compound; symmetry; system; functional; result; experiment
CdMg2S3; I-4m2; -; DFT-PBEsol; "density 3.061 g/cc; average nearest-neighbor distance ⟨dNN⟩ 2.458 Å; unit-cell edge length a 4.050 Å; lattice constant c 17.02 Å; average Mg-site bond length (4 nearest neighbors) 2.448 Å"; -
SnWMoSe6; Cm; -; r²SCAN+rVV10; "density 7.124 g/cc; average nearest-neighbor distance ⟨dNN⟩ 2.561 Å; unit-cell edge length a 16.69 Å; unit-cell parameter b 3.441 Å; lattice constant c 7.511 Å; conventional unit cell angle β 109.4 degrees"; -
Sc6Sn2N; Fm-3m; -; DFT-r2SCAN; "density 4.771 g/cc; average nearest-neighbor distance ⟨dNN⟩ 2.420 Å; unit-cell edge length a 8.986 Å; average N-site bond length (6 nearest neighbors) 2.203 Å"; -
V3In; Pm-3n; -; DFT-r2SCAN; "density 7.323 g/cc; average nearest-neighbor distance ⟨dNN⟩ 2.549 Å; unit-cell edge length a 4.951 Å; average V-site bond length (14 nearest neighbors) 2.877 Å"; -
RbGaBr3; C2/m; -; DFT-r2SCAN; "density 3.537 g/cc; average nearest-neighbor distance ⟨dNN⟩ 2.626 Å; unit-cell edge length a 12.84 Å; unit-cell parameter b 7.519 Å; lattice constant c 8.461 Å; conventional unit cell angle β 114.8 degrees"; -
Ni2AuSi; P4/mmm; -; DFT-r2SCAN; "density 11.44 g/cc; average nearest-neighbor distance ⟨dNN⟩ 2.574 Å; unit-cell edge length a 3.761 Å; lattice constant c 3.516 Å; average Si-site bond length (12 nearest neighbors) 2.602 Å"; -
Na2Au2Ba2Te3Se; P1; -; DFT-r2SCAN; "density 5.659 g/cc; average nearest-neighbor distance ⟨dNN⟩ 2.793 Å; unit-cell edge length a 5.242 Å; unit-cell parameter b 7.809 Å; lattice constant c 8.748 Å; average nearest-neighbor distance for selenium atoms 2.437 Å"; -
ZnAgIn; P4/nmm; -; DFT-r2SCAN; "density 8.485 g/cc; average nearest-neighbor distance ⟨dNN⟩ 2.741 Å; unit-cell edge length a 3.668 Å; lattice constant c 8.379 Å; average Zn-site bond length (10 nearest neighbors) 2.893 Å"; -
ZnWS4; P2/c; -; r²SCAN+rVV10; "density 5.080 g/cc; average nearest-neighbor distance ⟨dNN⟩ 2.278 Å; unit-cell edge length a 5.590 Å; unit-cell parameter b 7.727 Å; lattice constant c 5.747 Å; conventional unit cell angle β 96.22 degrees"; -
TiRu3; Pm-3m; -; DFT-r2SCAN; "density 10.38 g/cc; average nearest-neighbor distance ⟨dNN⟩ 2.708 Å; unit-cell edge length a 3.830 Å; average Ru-site bond length (12 nearest neighbors) 2.708 Å"; -
Hf2TiRh3; P4/mmm; -; DFT-r2SCAN; "density 12.09 g/cc; average nearest-neighbor distance ⟨dNN⟩ 2.742 Å; unit-cell edge length a 3.096 Å; lattice constant c 10.23 Å; average Hf-site bond length (14 nearest neighbors) 2.995 Å"; -
Ca2ZrFeO6; Fm-3m; -; DFT-r2SCAN; "density 4.411 g/cc; average nearest-neighbor distance ⟨dNN⟩ 2.086 Å; unit-cell edge length a 7.866 Å; average Ca-site bond length (12 nearest neighbors) 2.782 Å"; -
Al3GaS4Te2; Cm; -; DFT-r2SCAN; "density 3.429 g/cc; average nearest-neighbor distance ⟨dNN⟩ 2.325 Å; unit-cell edge length a 13.22 Å; unit-cell parameter b 3.843 Å; lattice constant c 11.35 Å; conventional unit cell angle β 116.3 degrees"; -
CdMg3O4; Cmmm; -; DFT-r2SCAN; "density 5.004 g/cc; average nearest-neighbor distance ⟨dNN⟩ 2.131 Å; unit-cell edge length a 6.186 Å; unit-cell parameter b 8.718 Å; lattice constant c 3.068 Å; average Cd-site bond length (6 nearest neighbors) 2.278 Å"; -
RbInSnBr6; P312; -; DFT-r2SCAN; "density 3.757 g/cc; average nearest-neighbor distance ⟨dNN⟩ 2.818 Å; unit-cell edge length a 7.427 Å; lattice constant c 7.386 Å; average In-site bond length (6 nearest neighbors) 2.703 Å"; -
Ca2In3GaTe8; Pm; -; DFT-r2SCAN; "density 5.260 g/cc; average nearest-neighbor distance ⟨dNN⟩ 2.822 Å; unit-cell edge length a 6.754 Å; unit-cell parameter b 11.63 Å; lattice constant c 6.831 Å; conventional unit cell angle β 116.9 degrees"; -
Be2CdSe3; Cc; -; DFT-HSE06; "density 4.993 g/cc; average nearest-neighbor distance ⟨dNN⟩ 2.292 Å; unit-cell edge length a 6.672 Å; unit-cell parameter b 11.67 Å; lattice constant c 6.603 Å; conventional unit cell angle β 108.1 degrees"; -
NiCuP2; P-3m1; -; DFT-r2SCAN; "density 5.766 g/cc; average nearest-neighbor distance ⟨dNN⟩ 2.326 Å; unit-cell edge length a 3.544 Å; lattice constant c 4.877 Å; average P-site bond length (6 nearest neighbors) 2.388 Å"; -
NaN3; R-3m; started as R3m; DFT-r2SCAN; "density 1.903 g/cc; average nearest-neighbor distance ⟨dNN⟩ 1.504 Å; unit-cell edge length a 3.589 Å; lattice constant c 15.26 Å; shortest Na–X distance (X any atom) 2.481 Å"; density = 1.846 g/cm³ (F5_1, trigonal), a = 3.646, c = 15.214 Å (F5_1, trigonal)
TiMoSb; I4mm; -; DFT-r2SCAN; "density 8.435 g/cc; average nearest-neighbor distance ⟨dNN⟩ 2.813 Å; unit-cell edge length a 3.453 Å; lattice constant c 8.770 Å; average Mo-site bond length (10 nearest neighbors) 2.854 Å"; -
AgGaZn5; P4/mmm; -; DFT-r2SCAN; "density 7.405 g/cc; average nearest-neighbor distance ⟨dNN⟩ 2.674 Å; unit-cell edge length a 3.880 Å; lattice constant c 7.513 Å; average Zn-site bond length (first coordination sphere) 2.734 Å"; -
NbMoRhAl; P4mm; -; DFT-r2SCAN; "density 8.583 g/cc; average nearest-neighbor distance ⟨dNN⟩ 2.680 Å; unit-cell edge length a 3.178 Å; lattice constant c 6.105 Å; average Mo-site bond length (13 nearest neighbors) 2.869 Å"; -
La2TeSeH2; P-6m2; -; DFT-r2SCAN; "density 6.260 g/cc; average nearest-neighbor distance ⟨dNN⟩ 2.674 Å; unit-cell edge length a 4.166 Å; lattice constant c 8.586 Å; average La-site bond length (3 nearest neighbors) 2.405 Å"; -
Y6Si3Te2S; C2/m; -; DFT-r2SCAN; "density 4.847 g/cc; average nearest-neighbor distance ⟨dNN⟩ 2.888 Å; unit-cell edge length a 13.16 Å; unit-cell parameter b 5.942 Å; lattice constant c 8.349 Å; conventional unit cell angle β 108.2 degrees"; -
InNbO4; F-43m; -; DFT-r2SCAN; "density 2.556 g/cc; average nearest-neighbor distance ⟨dNN⟩ 1.866 Å; unit-cell edge length a 8.904 Å; average In-site bond length (4 nearest neighbors) 2.020 Å"; -
CaAgInSi2; I-4m2; -; DFT-r2SCAN; "density 5.066 g/cc; average nearest-neighbor distance ⟨dNN⟩ 2.663 Å; unit-cell edge length a 4.407 Å; lattice constant c 10.76 Å; average In-site bond length (4 nearest neighbors) 2.686 Å"; -
ordered Mg0.25Cd0.25Zn0.5; Cmmm; -; DFT-r2SCAN; "density 6.228 g/cc; average nearest-neighbor distance ⟨dNN⟩ 2.890 Å; unit-cell edge length a 5.780 Å; unit-cell parameter b 8.088 Å; lattice constant c 3.052 Å; average Cd-site bond length (12 nearest neighbors) 2.934 Å"; -
La2Ir2Au; Immm; -; DFT-r2SCAN; "density 12.60 g/cc; average nearest-neighbor distance ⟨dNN⟩ 2.785 Å; unit-cell edge length a 4.602 Å; unit-cell parameter b 5.831 Å; lattice constant c 8.438 Å; average Au-site bond length (4 nearest neighbors) 2.808 Å"; -
MgTiAgIn; P4mm; -; DFT-r2SCAN; "density 6.464 g/cc; average nearest-neighbor distance ⟨dNN⟩ 2.873 Å; unit-cell edge length a 3.093 Å; lattice constant c 7.919 Å; average Ag-site bond length (12 nearest neighbors) 2.928 Å"; -
BaWO3; Pm-3m; -; DFT-r2SCAN; "density 9.283 g/cc; average nearest-neighbor distance ⟨dNN⟩ 2.188 Å; unit-cell edge length a 4.042 Å; average W-site bond length (6 nearest neighbors) 2.021 Å"; -
Na2SrAsF; P4/mmm; -; DFT-HSE06; "density 3.561 g/cc; average nearest-neighbor distance ⟨dNN⟩ 2.527 Å; unit-cell edge length a 4.576 Å; lattice constant c 5.067 Å; average As-site bond length (12 nearest neighbors) 3.354 Å"; -
Al5N2Sb2P; Cm; -; DFT-r2SCAN; "density 4.013 g/cc; average nearest-neighbor distance ⟨dNN⟩ 2.119 Å; unit-cell edge length a 19.46 Å; unit-cell parameter b 3.592 Å; lattice constant c 5.385 Å; conventional unit cell angle β 105.9 degrees"; -